First-principles data

formula  symmetry  case  theory  remark  result
(10-10)-oriented Al3 Ni1 Y3 Zn2 surface  P-62m, #189  film thickness 6.0 Å  vdW-DF3-opt2  -  work function Φ 3.27 eV
Pt2CuIn4  R-3m  (11-20) surface, 8.6 Å film  DFT (LDA)  doubtful: it includes the strain energy of another functional's geometry  surface energy 1.17 J/m^2
C15 TiCr2  -  substitutional Li impurity at the Ti site (Li_Ti), sublattice concentration 1/8  r2SCAN+rVV10  doubtful: it includes the strain energy of another functional's geometry  substitutional energy 3.20 eV
Zr3ZnIn2  P4/mmm  Ag substituting for In, 1 in 18  MS-PBEl  doubtful: it includes the strain energy of another functional's geometry  substitutional energy 0.56 eV
Ir1 Nb1  P4/mmm, #123  substitutional Al impurity at the Ir site (Al_Ir), sublattice concentration 1/16  DFT-HSE06  -  density of states within about 0.4 eV of the Fermi energy 0.571 states/eV per atom
Cl1 Cs1 F2  R-3m, #166  neutral F vacancy defect (Vac_F), 32 atoms per supercell, pure elements as reference  DFT-r2SCAN  -  defect formation energy 2.18 eV
(10-10)-oriented Mg1 S2 Sc1 surface  R-3m, #166  film thickness 10.4 Å  DFT-HSE06  doubtful: it includes the strain energy of another functional's geometry  surface energy 0.81 J/m^2
Ni1 Pb3 Y5  P63/mcm, #193  substitutional Au impurity at the Ni site (Au_Ni), sublattice concentration 1/4  DFT-PBEsol  -  substitutional energy -0.79 eV
Al1 O3 V1  P21/m, #11  -  vdW-DF2  not the ground state; doubtful: it includes the strain energy of another functional's geometry  formation energy -2.88 eV/atom
rubidium perrhenate  I41/a, #88  substitutional W impurity at the Re site (W_Re), sublattice concentration 1/8  GW (G0W0@r2SCAN)  -  calculated largest gap near E_F 4.587 eV; calculated E_LUMO − E_HOMO 2.285 eV
Gd1 O1 Sn1  P4/nmm, #129  neutral O vacancy defect (Vac_O), 24-atom supercell  HISS  doubtful  total magnetic moment per cell 57.44 μ_B
Rb2NaIrBr6  P-3m1  (10-10) surface, 12.7 Å film  vdW-DF  -  valence band maximum below the vacuum level 4.69 eV
ordered Mg2.5Zn0.5N2  Pmmn, #59  substitutional O impurity at the N site (O_N) (6-fold site), sublattice concentration 1/16  DFT-r2SCAN  -  unit cell dimension a 6.697 Å; length of lattice vector b 7.136 Å; unit-cell parameter c 5.146 Å; ⟨d_NN⟩ (dopant site, 6-fold coordination) 2.210 Å; atomic volume change ΔΩ/Ω_0 1.290 %
P2 S4 Zr5  R-3m, #166  neutral S vacancy defect (Vac_S) (6-fold site), 33 atoms per supercell, pure elements as reference  DFT (LDA)  doubtful: it includes the strain energy of another functional's geometry  defect formation energy 5.12 eV
Nb2 Pb3 Sn1  Fdd2, #43  -  DFT-PBEsol  -  V/N 23.2 Å^3/atom
2H-molybdenum(IV) sulfide  P63/mmc, #194  substitutional Li impurity at the Mo site (Li_Mo), sublattice concentration 1/8  PET-OMat-S (machine-learned potential)  doubtful: it includes the strain energy of another functional's geometry  substitutional energy 3.94 eV
ZrTi5  P-62m  (10-10) surface, 4.4 Å film  DFT-PBEsol  -  density of states within about 0.2 eV of the Fermi energy 2.070 states/eV per atom
Mg4La4ZnCd3In4  P-43m  -  PET-MAD-S 1.6 (machine-learned potential)  -  polycrystalline shear wave velocity 1.589 km s⁻¹; Debye temperature (elastic) 182.0 K
Ge8 Si1 Sn3  Cm, #8  neutral Ge vacancy defect (Vac_Ge) (site 8 of 8), 36 atoms per supercell, pure elements as reference  r2SCAN+D3(BJ)  -  defect formation energy 1.52 eV
Pd14 Sc1 Zn1  P4/mmm, #123  neutral Pd vacancy defect (Vac_Pd) (site 4 of 5), 32-atom supercell  DFT-r2SCAN  -  density of states within about 0.4 eV of the Fermi energy 0.995 states/eV per atom
V2WSi2  P4/mbm  (100) surface, 9.7 Å film  DFT-PBEsol  -  surface energy 2.62 J/m^2
Hf1 Pt2 S2 Se4  C2/m, #12  sheet, 1L  HSE06+D3  -  calculated E_g (direct) 2.050 eV
Ca4 F1 H7  P-43m, #215  -  DFT-r2SCAN  -  orientationally averaged effective hole mass (harmonic average) 0.404 m_e; median optical excitation energy 7.146 eV; energy of mixing ΔE_mix (reference states: CaF2 and CaH2, both in space group Fm-3m) 0.017 meV atom⁻¹
Fe14AlSi  P4/mmm  neutral Fe vacancy (site 4 of 5), 32-atom cell, from the pure elements  MACE-MPA-0 (machine-learned potential)  -  defect formation energy 2.25 eV
(010)-oriented Mg2 Pd3 Pt1 surface  Cmmm, #65  film thickness 18.2 Å  DFT-HSE06  -  density of states within about 0.2 eV of the Fermi energy 0.296 states/eV per atom
ordered K0.4Li0.6Br  C2/m, #12  neutral Br vacancy defect (Vac_Br) (site 2 of 3), 30-atom supercell  DFT-PBEsol  -  calculated largest gap near E_F 3.263 eV; calculated E_LUMO − E_HOMO 0.486 eV
HfZr3Sb2P2  P3m1  (11-20) surface, 9.5 Å film  AM05  doubtful: it includes the strain energy of another functional's geometry  surface energy 1.76 J/m^2
(0001)-oriented Ir2 Rh1 surface  P-3m1, #164  film thickness 19.8 Å  DFT-HSE06  doubtful: it includes the strain energy of another functional's geometry  surface energy 2.67 J/m^2
Ir2ZnAl  P4/mmm  -  DFT-r2SCAN  -  density of states within about 0.4 eV of the Fermi energy 0.264 states/eV per atom
Ta5WRu4  P4/mmm  -  r2SCAN+SOC  -  density of states within about 0.2 eV of the Fermi energy 0.933 states/eV per atom
Ti10TaNb  C2/m  -  DFT-PBEsol  doubtful: it relaxed to a cell whose proportions differ from the given one's by over 8%  longitudinal sound speed in the polycrystalline material 5.051 km s⁻¹; polycrystalline shear wave velocity 1.913 km s⁻¹; Debye temperature (elastic) 252.1 K
As5 Ga4 In2 Sb1  Pm, #6  neutral As vacancy defect (Vac_As) (site 4 of 5), 48-atom supercell  DFT-r2SCAN  -  average outward displacement of the defect's nearest neighbors -0.154 Å; largest displacement magnitude among host-lattice atoms 0.547 Å